Calculated properties

Within RPA@r²SCAN, ordered Al0.25Ga0.75N [Pmm2] is found to have a formation energy per atom of -0.9 eV per atom.
BaCaMnO4 [I4mm] (+1% uniaxial strain along [001]) was studied in r²SCANh, where its largest local spin magnetic moment μ_spin equals 2.644 μ_B.